Calculated properties

compound & method & κ$_{Eckart}$ (highest TS, 100 °C) & κ$_{Eckart}$ (highest TS, 200 °C) & κ$_{Eckart}$ (highest TS, 300 °C) & κ$_{Eckart}$ (highest TS, 400 °C) \\
\hline
gas-phase ligand exchange WOCl4 + Al(N(CH3)2)3 → WO(N(CH3)2)Cl3 + Al(N(CH3)2)2Cl & ωB97M-V//ωB97X-D3(BJ) & 1 & 1 & 1 & 1 \\
the gas-phase ligand exchange PtCl2(CO)2 + SiH(CH3)3 → PtHCl(CO)2 + SiCl(CH3)3 & ωB97M-V//ωB97X-D3(BJ) & 1 & 1 & 1 & 1 \\
the gas-phase ligand exchange ZrF4 + Si2H6 → ZrHF3 + SiH3SiH2F & ωB97M-V//ωB97X-D3(BJ) & 1 & 1 & 1 & 1 \\
bimolecular oxidative-addition reaction between IrCl(CO)$_3$(g) and NH$_3$(g) producing IrH(NH$_2$)Cl(CO)$_3$(g) & ωB97M-V//ωB97X-D3(BJ) & 5.3 & 2.5 & 1.8 & 1.5 \\